Calculated properties

With PBE0-D3(BJ)/SMD//B3LYP-D4, we obtain for F⁻-induced Ge–N scission under aqueous conditions in the Ge(OH)₃-NHGe(OH)₃ cluster model of an oxidized germanium nitride surface (associative pathway, 3 additional explicit waters, etchant concentration 1 mol/L) (remark: this method missed its lab check) a Gibbs free energy change at 25 °C on going from the separated reactants to transition state 4 (breaking of the Ge-N bond) of 32.6 kJ/mol and a relative free energy of the product complex (PC) at 25 °C, with the sum of the isolated reactants set to zero of -9.1 kJ/mol. Calculations on In-substituted wurtzite Al₀.₈₃Sc₀.₁₇N (4.17% cation-site substitution) (zero stress, single Al₃₈Sc₈In₂N₄₈ SQS, homogeneous polarization switching via the nonpolar h-BN-like phase) with r²SCAN+rVV10 yield a cell volume per cation at the saddle point of 21.13 Å^3, a saddle-point c/a ratio of 1.283 and a calculated energy band gap (at the transition state) of 2.66 eV. Calculations on the band of the O-H stretch of weakly hydrogen-bonded OH bonded to Si (2 modes per cell) at the reacting site before the step O-H* + HfCl4 → O-HfCl3* + HCl on α-cristobalite SiO₂(101) slab bearing 4.9 single silanols (≡Si-OH) per square nanometer of surface (1.6 nm² surface cell) with PBEsol (remark: such values missed their lab check in r2SCAN+rVV10) yield a mean harmonic wavenumber weighted by IR intensity of 3491 cm-1. With HSE06-D3(BJ)//r²SCAN+rVV10 with a ωB97M-V cluster correction, we obtain for the etch step (*Si)(*SiH)2SiH + NH3(g) → (*Si)(*SiH)SiH(NH2) + *SiH2 (NH3 breaking the Si-Si chain bond) on Si(110) with a single hydrogen atom chemisorbed on each first-layer silicon atom (cell area 1.25 nm²) (remark: not checked against measurements) an E_ads of the reactant (negative if bound) of -0.17 eV and a reaction energy from separated reactants to product of 0.50 eV. With r2SCAN, we obtain for the hcp Ru(0001) / 4 atomic planes of bcc Ta(110) / CsCl-type NiAl(110) junction (lowest layer named first, shared in-plane supercell holding 15:12:8 surface cells, peak strain 2.5%, angle between close-packed rows across the lower interface 4°, across the upper 4°) (remark: an idealized interface) an interlayer spacing (between the Ta and the upper NiAl) of 2.32 Å, a minimum interatomic distance d_min(Ta–Al) between Ta and the upper NiAl slab of 2.69 Å and a minimum interatomic distance d_min(Ta–Ni) between Ta and the upper NiAl slab of 2.55 Å. Calculations on a hydroxyl's O at interstitial H (charge +1) in amorphous In-Ga-Zn oxide (In:Ga:Zn = 1:1:4) with r²SCAN with half a core hole (remark: such values missed their lab check; a learned potential made the glass; some sites include a lasting rearrangement of the glass) yield an O K-edge XAS onset energy averaged over 15 sites (at a cross section of 0.25 Mb, broadened by 1 eV, aligned to the experimental ZnO peak) of 533.59 eV, an oxygen K-edge X-ray absorption threshold, lowest of 15 sites, taken where the cross section reaches 0.25 Mb with 1 eV broadening and calibration against the measured peak of ZnO of 532.22 eV, a 15-site maximum of the O K-shell photoabsorption threshold Eth (0.25 Mb crossing, 1 eV smearing, calibrated to the experimental ZnO peak position) of 534.30 eV, an O K-edge onset std. dev. (1σ, 15 sites) of 0.57 eV, a mean O K-edge leading-edge position at 0.25 Mb for the 3 sites with 1 Ga and 2 Zn in the first coordination shell (1 eV broadening, calibrated to the experimental ZnO peak position) of 534.05 eV and a mean O K-edge leading-edge position at 0.25 Mb for the 4 sites with 1 In and 2 Zn in the first coordination shell (1 eV broadening, calibrated to the experimental ZnO peak position) of 533.61 eV. Calculations on gaseous Sn(O)Me (name: methyloxotin) with binary-encounter-Bethe (BEB) theory on Hartree-Fock orbitals with an ωB97M-V threshold (remark: not checked against measurements; its ionization threshold is unsure) yield a total electron-impact ionization cross section at 10 eV of 0.278 Å², a total electron-impact ionization cross section at 12 eV of 0.764 Å², a total electron-impact ionization cross section at 15 eV of 1.64 Å², a total electron-impact ionization cross section at 20 eV of 3.52 Å², a total electron-impact ionization cross section at 30 eV of 5.99 Å² and a total electron-impact ionization cross section at 50 eV of 7.83 Å². Calculations on the ionizing electron–Ni(CO)(PH₃) collision producing Ni(CO) + PH₃⁺ + 2e in the gas phase with B2GP-PLYP-D3(BJ)//ωB97X-D3(BJ) (remark: not checked against measurements) yield a thermochemical threshold Eth(0 K) of 11.38 eV. Calculations on initially bare bixbyite In2O3(111), after replacing 0.6 O per nm² by 2 F each (1.78 nm² cell) with HSE06//r²SCAN+rVV10 yield a vacuum potential energy step change from the unmodified surface, relative to the deep-slab potential of 0.14 eV. Calculations on SiHMe3 adsorbed on bare monoclinic HfO2(-111) (coverage 0.76 per nm², intact) with RPBE-D3//r²SCAN+rVV10 (remark: not checked against measurements) yield an adsorption energy E_ads (negative = exothermic) of -0.79 eV. With r²SCAN-D4/SMD//B3LYP-D4, we obtain for the reaction of H₂O with SiH(GeH₃)₂(SiH₃) in water to give SiH(OH)(GeH₃)₂ and SiH₄ (1 M undissociated species in pure water, implicit solvent only) (remark: checked against only a few measurements) a Gibbs free energy of reaction at 25 °C of -56.6 kJ/mol. With PBE0-D3(BJ)//ωB97X-D3(BJ), we obtain for the gas-phase EI fragmentation Fe(CO) + e⁻ → [CO]⁺ + Fe + 2e⁻ (remark: not checked against measurements; a ground state's spin is unsure; the neutral has a lower form) a thermochemical threshold Eth(0 K) of 14.53 eV. With r2SCAN, we obtain for the hexagonal tantalum mononitride (112̄0) surface (space group P6̄m2, No. 187) (WC-type structure, 16.1 Å slab, with a stepped cut in a cell of 2.88 × 10.17 Å, on one of the slab's two faces, for the outermost Ta atom) (remark: r2SCAN probably overstates the clean faces' magnetism) a net Bader charge of 1.69 e, a shorter of the 2 distinct Ta–N nearest-neighbour distances of 2.064 Å and a nearest-neighbor Ta–N distance (larger of 2 distinct values) of 2.065 Å. Calculations on P_S adjacent to V_S in the same S plane, free-standing 2H-WS₂ single layer with r²SCAN+rVV10 (remark: not checked against measurements) yield a formation energy when neutral (from black P and α-S) of 5.12 eV. Calculations on Y-substituted wurtzite AlN (4.17% cation-site substitution) (unstressed, disorder represented by a single Al₄₆Y₂N₄₈ quasirandom cell) with r²SCAN+rVV10 (remark: not checked against measurements) yield a unit-cell edge length a of 3.133 Å and a unit-cell dimension along the c axis of 5.003 Å. Calculations on the reaction C4H9S* → C4H8 + S* + H* at a full inhibitor layer of butanethiol (bound by BuSH + OH* → C4H9S* + H2O; 4.1 per nm²) on a-WO₃ surface (4.1 OH nm⁻²) representing the native oxide of tungsten (surface cell area 1.46 nm²) with HSE06-D3(BJ)//r²SCAN+rVV10 (remark: r2SCAN+rVV10 missed its lab check on layers' densities and losses; one patch of a glass that a learned potential made) yield an energy barrier of 2.00 eV, a reaction energy before product desorption of 1.07 eV, a reaction energy ΔE, products fully separated of 1.63 eV and an energy required to desorb the gaseous product of 0.56 eV. Calculations on a perfect crystal of fcc Cu (pulled normal to (111) at 0 K with the lateral lattice held and no shear, in its smallest cell, which allows no slip) with RPBE (remark: not checked against measurements) yield a peak normal stress σ_max in an ab initio tensile test of 18.8 GPa. With PBEsol, we obtain for Yb-doped monoclinic HfO₂ (P21/c) with Yb on 18.8% of cation sites and charge-compensating vacancies on 4.69% of O sites (unstressed, disorder represented by a single Hf₂₆Yb₆O₆₁ quasirandom cell) (remark: not checked against measurements) a shortest axis of the pseudocubic unit cell of 5.162 Å, an intermediate pseudocubic lattice constant of 5.187 Å and a longest pseudocubic lattice parameter of 5.306 Å. Calculations on Ni_Al in 2H-aluminum nitride (spin-polarized, total moment 2 μB at charge state -1 and 1 μB at charge state -2) with HISS (remark: this method missed its lab check) yield a (−/2−) level relative to the valence band maximum of 5.25 eV and a (−/2−) level's depth below the conduction band minimum of 1.37 eV. With ωB97X-D3(BJ), we obtain for gaseous WH2(SiH3)Cp (remark: a ground state's spin is unsure) a total dipole moment of 4.64 D. Calculations on Ge (Fd-3m) with Al on 1.85% of the Ge sites (8.1×10²⁰ cm⁻³) (periodic array of neutral dopants, at the undoped r2SCAN lattice, no spin-orbit coupling, conduction band edge taken at L) with TASK on r²SCAN geometries (remark: not checked against measurements) yield a hole Fermi energy Ev − EF of the undoped host at equal hole density in the rigid-band approximation of 0.401 eV and a rigid-band density of states at the Fermi level of the undoped host at the same hole concentration of 3.4e+21 per eV per cm³. With r²SCAN + a wind-force scattering model, we obtain for the vacancy-mediated jump of one Pd solute atom into an adjacent vacant Ta site in cubic tantalum metal (space group Im3̄m, No. 229) (jump distance 2.86 Å, fractional displacement (0.5, 0.5, 0.5)) (remark: this method missed its lab check; its sign is often wrong in transition metals) a K (= Z*w·ρ, j ∥ jump direction, negative along the electron flow) of 41 μΩ-cm. Calculations on the transition state of the gas-phase ligand exchange TiCpCl3 + AlH3 → TiHCpCl2 + AlH2Cl (step 2 of 2 on the singlet surface) with ωB97X-D3(BJ) yield a Ti–Cl separation for the bond that undergoes scission in the reaction of 3.51 Å, a Mayer bond order of the reaction's scissile Ti–Cl bond of 0.08, an Al–H separation for the bond that undergoes scission in the reaction of 1.76 Å, a Mayer bond order of the reaction's scissile Al–H bond of 0.32, a distance between the Ti and H atoms that become bonded in the reaction of 1.72 Å and a Ti-H Mayer bond order (bond formed by the reaction) of 0.64. Calculations on gaseous SnMe3(NEt2) (name: (diethylamido)trimethyltin) with binary-encounter-Bethe (BEB) theory on Hartree-Fock orbitals with an ωB97M-V threshold (remark: not checked against measurements) yield a peak electron-impact TICS of 25.8 Å² and a peak position of the electron-impact ionization cross section of 72 eV. Calculations on the reaction Co(tmeda)Cl2* → CoCl2* + tmeda* on Al/Co-terminated CoAl(110) (tmeda: tetramethylethylenediamine) with rev-vdW-DF2 (remark: this method missed its lab check; only an estimate, as no saddle converged) yield an activation energy from the adsorbed reactant of 0.72 eV and a transition-state energy relative to the gas-phase reactant of -1.33 eV. With ωB97M-V/SMD//B3LYP-D4 with no outer waters, we obtain for Cu(C₃H₆NO₃)(H₂O)₄⁺ (aq) (octahedral, doublet, ligand bound by 1 amine N and 1 carboxyl O, protonated at alcohol O; ligand, in any protonation state: L-serinate) an E_HOMO of -9.959 eV, a LUMO level (possibly a diffuse orbital) of -0.456 eV, a solvation energy from a continuum solvent model of -397.6 kJ/mol and a dipole moment relative to the centre of mass of 16.75 D. Calculations on Oᵢ in monoclinic gallium(III) oxide (charge +1, spin 1/2, about C1 symmetry, nucleus: O with 1 O at 1.31 Å and 2 Ga at 2.05 to 2.06 Å, part of the defect, 1.31 Å from the atom with the most spin) with DD-PBE0 on HSE06 geometries yield a ¹⁷O isotropic hyperfine coupling constant of -43.8 MHz, an A_dip(¹⁷O) (A∥ = A_iso + 2A_dip) of -76.2 MHz, a ¹⁷O quadrupole coupling constant of -13.1 MHz and a net unpaired spin inside the atomic Voronoi polyhedron of 0.414 electrons. Calculations on Te_O in m-zirconium dioxide (O site, CN = 4 (Zr), d_avg = 2.21 Å, M = 0 μB (q = +6), 1 μB (q = +5)) with HISS (remark: it has rearranged away from the named sites; one charge is never the lowest (negative U); an unsure charge correction) yield a total mass-weighted distortion ΔQ (+6/+5) of 5.99 amu^½ Å and a largest atomic displacement between the +6 and +5 charge states of 1.09 Å. Calculations on an In atom (bonded to 5 O; 3.73 Å from the defect) at an O vacancy holding one H (charge -1; as H on metal; the missing O was bonded to 2 In, 1 Ga and 1 Zn; nearest metals Zn at 2.1 Å, Ga at 2.2 Å, In at 2.6 Å, Ga at 3.2 Å and In at 3.2 Å) in low-density amorphous InGaZnO₄ (4.75 g/cm³) with LAK on r²SCAN geometries (remark: such values missed their lab check, which had only other elements; a learned potential made the glass; it may ionize in a larger cell; metals trap two of the electrons, and in HSE06 such forms are almost never as stable as charge +1; includes a lasting rearrangement of the glass) yield a ¹¹⁵In quadrupole coupling C_Q (eQV_zz/h) of 178 MHz. Calculations on the gas-phase dissociation Ir(Me-amd)(CO)2 → Ir(CO)2 + Me-amd (Me-amd: N,N'-dimethylacetamidinato) with r²SCAN-D4//ωB97X-D3(BJ) (remark: not checked against measurements) yield a BDE at 0 K of 4.35 eV. Calculations on amorphous Ru₈₀P₂₀ (a-Ru₈₀P₂₀) (prepared by the melt-quenching technique) with r²SCAN on PBEsol geometries (remark: a learned potential made the glass) yield a N(EF) of 0.83 states/(eV atom). With HISS, we obtain for an O vacancy near the interface of Al2O3 on cation-terminated In0.5Ga0.5As(001) (5.8 Å into the amorphous Al2O3 from interface 2, the lower cation-terminated (001) face of In0.5Ga0.5As against Al2O3, at a site bonded to 3 Al) (remark: one site in one model; a nearby site is lower; a lower state of another sort isn't counted; not converged with the cell's size; a lower structure may be missing; the same calculation in HSE06 missed its lab check) a Fermi level position above the In₀.₅Ga₀.₅As VBM where the stable charge state changes between +2 and 0 of 0.77 eV.